Calculated properties

Ga$_3$Al$_2$P$_2$As$_3$ (11$\bar{2}$0) surface [R3m, no. 160], t$_{film}$ = 8.0 Å / PBE+D3(BJ) / CBM depth below vacuum 4.09 eV
LiYNCl [R3m], (11-20) surface, 7.0 Å film / WC / CBM depth below vacuum 1.66 eV
Ga$_2$AlP$_2$As (010) surface [Cm, no. 8], t$_{film}$ = 5.9 Å / GGA-PBEsol / CBM depth below vacuum 5.09 eV
CdHgTe2 [Pmn21], (100) surface, 6.9 Å film / PBEsol+D3 / CBM depth below vacuum 3.41 eV
Ga$_3$Al$_2$PSb$_4$ (100) surface [Imm2, no. 44], t$_{film}$ = 8.5 Å / GGA-PBE / CBM depth below vacuum 4.18 eV
BVS$_4$ (100) surface [I$\bar{4}$, no. 82], t$_{film}$ = 5.0 Å / r²SCAN / CBM depth below vacuum 5.33 eV
GaBN$_2$ (11$\bar{2}$0) surface [P3m1, no. 156], t$_{film}$ = 8.6 Å / r²SCAN / CBM depth below vacuum 2.91 eV
w-boron nitride (11$\bar{2}$0) surface, t$_{film}$ = 6.4 Å / r²SCAN / CBM depth below vacuum 2.55 eV [experiment: BN (cubic, F-43m): electron affinity = -0.3 eV]
KCaCO$_3$F, (11-20) film, thickness of about 8 Å, with substitution of the outermost O by Se / GGA-PBEsol / CBM depth below vacuum 2.22 eV
t-zirconia (100) surface, t$_{film}$ = 5.4 Å / HSE / CBM depth below vacuum 1.77 eV [experiment: ZrO2 (phase not stated): electron affinity = 2.5 eV]
HfPtS$_4$, sheet / GGA-PBEsol / CBM depth below vacuum 5.20 eV
A-type Y2O3 [P-3m1], (0001) surface, 5.9 Å film / HSE06@PBE / CBM depth below vacuum 2.09 eV [experiment: Y2O3 (Ia-3): electron affinity = 1.84 eV]
carbon dioxide (0001) surface [P3$_1$21, no. 152], t$_{film}$ = 7.7 Å / PBE+D3(BJ) / CBM depth below vacuum 3.82 eV
BiSbSeS$_2$, sheet / GGA-PBE / CBM depth below vacuum 5.15 eV
niobium nitride (110) surface [I4$_1$md, no. 109], t$_{film}$ = 17.5 Å / HSE06@PBE / CBM depth below vacuum 2.24 eV
GaAl$_2$P$_2$As (010) surface [Imm2, no. 44], t$_{film}$ = 9.8 Å / LDA / CBM depth below vacuum 4.74 eV
Li2SnF6 [P-31m], (10-10) surface, 8.7 Å film / GGA-PBEsol / CBM depth below vacuum 3.29 eV
orthorhombic LaGaO3 [Pnma], (001) surface, 8.3 Å film / GGA-PBEsol / CBM depth below vacuum 3.36 eV
Ga2NP [P3m1], (11-20) surface, 3.5 Å film / vdW-DF-C09 / CBM depth below vacuum 3.15 eV
rhombohedral aluminum carbide (11$\bar{2}$0) surface, t$_{film}$ = 8.3 Å / PBE+D3(BJ) / CBM depth below vacuum 3.78 eV
2H-silicon carbide (11$\bar{2}$0) surface [P6$_3$mc, no. 186], film thickness: 10.8 Å, termination: H / GGA-PBEsol / CBM depth below vacuum 2.40 eV
Pt3SSe5 [P31m], sheet, 3 layers / r²SCAN (remark: doubtful) / CBM depth below vacuum 5.06 eV
Al₂GaInP₄ [Cm, no. 8], (0 1 0) face, 9.8 Å thin film / GGA-PBE / CBM depth below vacuum 4.46 eV
lithium calcium germanate (100) surface [I$\bar{4}$2m, no. 121], t$_{film}$ = 10.3 Å / GGA-PBE / CBM depth below vacuum 3.37 eV